DFT results

Compound & Symmetry & System & Theory & Remark & Result \\
\hline
orthorhombic GaAl3P2N2 & Cmc21 & - & GGA-PBEsol & doubtful: it includes the strain energy of another functional's geometry & enthalpy of mixing ΔH_mix from the P63mc end members Al3GaN4 and Al3GaP4 181.3 meV per atom \\
rhombohedral In4PAs3 & R3m & neutral P-on-As antisite (PAs) (site 1 of 3), cell size N_atoms = 32 & GGA-PBE & - & mean outward relaxation of the nearest neighbours around the defect -0.058 Å; maximum host-atom displacement 0.076 Å \\
B1 ZrN(110) surface & - & 9.7 Å thin film & GGA-PBE & - & average DOS within approximately ±0.2 eV of the Fermi level 0.352 states/eV per atom \\
GaAl2Sb3 & Cm & (010) surface, 19.6 Å film & GGA-PBEsol & - & average nearest-neighbor distance ⟨d_NN⟩ 2.651 Å; distance between the top and bottom atomic planes of the slab 17.97 Å; minimum interatomic distance 2.626 Å \\
Y3Si2I & P-3m1 & (11-20) surface, 6.2 Å film & GGA-PBEsol & - & average DOS within approximately ±0.2 eV of the Fermi level 0.942 states/eV per atom \\
cubic GaB3P4 & P-43m & - & r2SCAN meta-GGA & - & CBM effective mass 0.25 mₑ \\
β-BiKS2(11-20) surface & - & 6.2 Å thin film & r2SCAN meta-GGA & - & valence band maximum below the vacuum level 4.33 eV \\
cubic PbGe(110) surface & F-43m & 9.1 Å thin film & PET-OMat-S (machine-learned potential) & - & specific surface energy 0.47 J/m^2 \\
tetragonal ZrSiO4(100) surface & I-4m2 & 9.3 Å thin film & GGA-PBE & - & conduction band minimum below the vacuum level 2.83 eV \\
InGaNAs & R3m & (11-20) surface, 7.2 Å film & GGA-PBEsol & - & theoretical bandgap 0.18 eV \\
orthorhombic AlCuCoTi(110) surface & Pmm2 & 6.5 Å thin film & r2SCAN meta-GGA & - & work function φ 4.45 eV \\
tetragonal Mg2SeS & P4/mmm & - & CHGNet 0.3.0 (machine-learned potential) & - & enthalpy of mixing ΔH_mix from the Fm-3m end members MgS and MgSe 10.40 meV per atom \\